DFT results

crystal & symmetry & system & method & remark & γ_surf [J/m^2] \\
\hline
PbGe2O6 & P321 & (11-21) surface & r²SCAN & - & 1.17 \\
YScO2(O2) & Cm & (010) surface & r²SCAN & - & 1.37 \\
(401) Ta₆AuLi₅Cs₁₂O₂₄ surface & Cm & - & r²SCAN & - & 0.25 \\
(103) NiFe₃ surface & P4/mmm & - & r²SCAN & - & 2.55 \\
(100) Al₂Co₄MnSc surface & P4/mmm & - & GGA-PBEsol & - & 2.41 \\
Mg6Sn2NH & Fm-3m & (331) surface & r²SCAN & - & 0.77 \\
(011̄2) NdCrB₂O₆ surface & R3̄ & - & r²SCAN & - & 1.11 \\
(101̄4) CuPt₂Ba surface & R3̄m & - & r²SCAN & - & 0.93 \\
(0001) Al₆MnC₄ surface & P3̄m1 & - & r²SCAN & - & 1.21 \\
GaAl2P3 & Amm2 & (100) surface & r²SCAN & - & 0.80 \\
(021) Pd₅Na₂P₃ surface & C2/c & - & r²SCAN & - & 0.63 \\
(100) PtIrP₄ surface & Pbca & - & r²SCAN & may be polar & 1.47 \\
(110) Al₂MgGeN₄ surface & I4̄2m & - & r²SCAN & - & 2.22 \\
(103) Zn₂RbSb₂ surface & I4/mmm & - & r²SCAN & - & 0.33 \\
(202̄1) Mo₂W₂C₃ surface & P6₃/mmc & - & GGA-PBEsol & - & 3.43 \\
(111) AlLa₃Te₆ surface & Cmc2₁ & - & r²SCAN & - & 0.45 \\